According to r²SCAN+U, SrV2(P2O7)2 (space group P-1) has a second-order elastic constant C11 of 152 GPa, a second-order elastic constant C12 of 50.5 GPa, a second-order elastic constant C13 of 47.5 GPa, a second-order elastic constant C22 of 187 GPa, a second-order elastic constant C23 of 52.1 GPa and a second-order elastic constant C33 of 115 GPa. According to r²SCAN+rVV10, Sc₄Bi₃Se (space group Cmmm, no. 65) has a second-order elastic constant C44 of 30.6 GPa, a second-order elastic constant C55 of 67.7 GPa and a second-order elastic constant C66 of 29.7 GPa. According to r2SCAN, Sr₂ZnSi₂ (space group C2/m, no. 12) has a second-order elastic constant C44 of 44.9 GPa, a second-order elastic constant C55 of 39.1 GPa, a second-order elastic constant C66 of 31.0 GPa, a second-order elastic constant C15 of -5.7 GPa, a second-order elastic constant C25 of 1.9 GPa and a second-order elastic constant C35 of -17.6 GPa. According to r2SCAN, Sc₂PtS (space group Cmcm, no. 63) has a second-order elastic constant C11 of 168 GPa, a second-order elastic constant C12 of 51.6 GPa, a second-order elastic constant C13 of 111 GPa, a second-order elastic constant C22 of 212 GPa, a second-order elastic constant C23 of 80.2 GPa and a second-order elastic constant C33 of 174 GPa. According to r2SCAN, TiPS (space group Immm) has a second-order elastic constant C11 of 209 GPa, a second-order elastic constant C12 of 44.1 GPa, a second-order elastic constant C13 of 78.5 GPa, a second-order elastic constant C22 of 352 GPa, a second-order elastic constant C23 of 61.3 GPa and a second-order elastic constant C33 of 221 GPa. At the r2SCAN level, Pt9CuIn2 (space group P4/mmm) shows a second-order elastic constant C11 of 278 GPa, a second-order elastic constant C12 of 204 GPa, a second-order elastic constant C13 of 198 GPa, a second-order elastic constant C33 of 282 GPa, a second-order elastic constant C44 of 79.4 GPa and a second-order elastic constant C66 of 81.7 GPa. According to r2SCAN, Hf₃ZrGe₂ (space group Fmm2, no. 42) has a second-order elastic constant C44 of 88.6 GPa, a second-order elastic constant C55 of 116 GPa and a second-order elastic constant C66 of 117 GPa. At the r²SCAN+rVV10 level, Pb₆Se₅ (space group C2/m, no. 12) shows a second-order elastic constant C44 of 37.8 GPa, a second-order elastic constant C55 of 38.6 GPa, a second-order elastic constant C66 of 17.4 GPa, a second-order elastic constant C15 of -23.0 GPa, a second-order elastic constant C25 of 22.8 GPa and a second-order elastic constant C35 of -0.1 GPa. According to r2SCAN, WMo (space group Cmmm, no. 65) has a second-order elastic constant C44 of 172 GPa, a second-order elastic constant C55 of 128 GPa and a second-order elastic constant C66 of 129 GPa. At the r2SCAN level, ZnCrTiS₄ (space group Imma, no. 74) shows a second-order elastic constant C11 of 147 GPa, a second-order elastic constant C12 of 51.6 GPa, a second-order elastic constant C13 of 64.3 GPa, a second-order elastic constant C22 of 160 GPa, a second-order elastic constant C23 of 72.5 GPa and a second-order elastic constant C33 of 130 GPa. According to r2SCAN, YCo2RuC (space group P4/mmm) has a second-order elastic constant C11 of 276 GPa, a second-order elastic constant C12 of 134 GPa, a second-order elastic constant C13 of 86.8 GPa, a second-order elastic constant C33 of 382 GPa, a second-order elastic constant C44 of 83.8 GPa and a second-order elastic constant C66 of 81.9 GPa. At the r2SCAN level, Mg₂ScTaO₆ (space group R3, no. 146) shows a second-order elastic constant C15 of -6.8 GPa. At the r²SCAN+rVV10 level, C12H12FeO6 (space group P21/c) shows a second-order elastic constant C44 of 15.8 GPa, a second-order elastic constant C55 of 25.7 GPa, a second-order elastic constant C66 of 21.7 GPa, a second-order elastic constant C15 of -51.5 GPa, a second-order elastic constant C25 of -14.0 GPa and a second-order elastic constant C35 of -12.6 GPa. At the r2SCAN level, Ag₄SbS₅ (space group I4/m, no. 87) shows a second-order elastic constant C11 of 93.1 GPa, a second-order elastic constant C12 of 51.2 GPa, a second-order elastic constant C13 of 58.5 GPa, a second-order elastic constant C33 of 149 GPa, a second-order elastic constant C44 of 22.3 GPa and a second-order elastic constant C66 of 23.5 GPa. According to r2SCAN, Li₂PtH₂ (space group Immm, no. 71) has a second-order elastic constant C44 of 37.5 GPa, a second-order elastic constant C55 of 31.5 GPa and a second-order elastic constant C66 of 39.2 GPa. At the r2SCAN level, CrPt₁₂Cu₃ (space group P4/mmm, no. 123) shows a second-order elastic constant C11 of 323 GPa, a second-order elastic constant C12 of 200 GPa, a second-order elastic constant C13 of 206 GPa, a second-order elastic constant C33 of 317 GPa, a second-order elastic constant C44 of 102 GPa and a second-order elastic constant C66 of 99.5 GPa.